Calculated properties

[HSE06 on r2SCAN geometries (VASP)] SiC (F-43m), B substituting for C at an intrinsic stacking fault (ISF) on (111), q = -1, with respect to the same defect in the bulk on the polar fault's low-energy side (remark: not checked against measurements; uncertain by about 0.01 eV from the potential step across the fault): E_site (hexagonal stacking, 0.3 Å from the fault midplane toward the anion face) = 0.063 eV, relative energy of the site with local hexagonal stacking 2.2 Å from the fault midplane on the cation-face side = 0.222 eV, relative energy of the site in a cubic-stacked layer 2.8 Å from the fault centre towards the anion-terminated face = -0.039 eV